Ca3CuIrO6 (space group C2/c), (110) surface, ending in O over Ca, from the bulk band edges
functional: r2SCAN meta-GGA
ionization potential: 3.98 eV

CuMg2V2O8 (space group P21/c), (001) surface, ending in O (out of VO) over O, V (out of VO) and Mg, from the bulk band edges
functional: HSE06 hybrid DFT
ionization potential: 9.19 eV

SrCaTi2O6 (space group Pmc21), (100) surface plane, O-terminated, with Ti beneath, from the bulk band edges
functional: r2SCAN meta-GGA
ionization potential: 6.80 eV

Te2Se (space group P63mc), (11-20) surface plane, Te2Se-terminated, with Te2Se beneath, from the bulk band edges
functional: HSE06 hybrid DFT
ionization potential: 5.43 eV